Compound & Space group & System & Theory & Remark & Result \\
\hline
zinc-blende SiGe & #216 & Ag(Si), ordered alloy, ground-state structure in each charge state & HSE06 & the spin is unsure; not checked against measurements & defect relaxation volume in charge state +1 at EF = E_VBM 8.1 Å^3; relaxation volume of the defect with charge +1, electron chemical potential at the CBM 5.2 Å^3; dE_f/dε_∥ ((001) biaxial strain, tension positive, charge state +1, EF = E_VBM) -55 meV/%; strain derivative of the defect formation energy for uniaxial stress along [110] (tensile strain positive), charge state +1, EF at the VBM, minimum over defect orientations -54 meV/%; max. dE_f/dε over orientations (uniaxial stress ∥ [110], tensile ε > 0, q = +1, EF = E_VBM) 1 meV/% \\
alpha-quartz silica & #154 & Sc(Si), most stable configuration of each charge state & HSEsol & not checked against measurements & relaxation volume in charge state 0 22.1 Å^3 \\
wurtzite aluminum nitride & - & K(Al), most stable configuration of each charge state & DD-r²SCAN & the spin is unsure; not checked against measurements & relaxation volume in charge state 0 15.5 Å^3; slope of the defect formation energy versus biaxial strain in the (001) plane (tensile positive) for charge state 0 -333 meV/%; rate of change of the formation energy with uniaxial-stress tensile strain along [100], q = 0, lowest value over orientations -130 meV/%; strain derivative of the defect formation energy for uniaxial stress along [100] (tensile strain positive), charge state 0, maximum over defect orientations -113 meV/% \\
monoclinic IGZO (InGaZnO4) & #10 & (Al(Zn)–N(O)) defect complex, cation-ordered cell, minimum-energy defect configuration for every charge state & r²SCAN & not checked against measurements & relaxation volume in charge state 0 -4.0 Å^3; slope of the defect formation energy versus biaxial strain in the (001) plane (tensile positive) for charge state 0 76 meV/%; strain derivative of the defect formation energy under uniaxial tension along [100], charge state 0 28 meV/% \\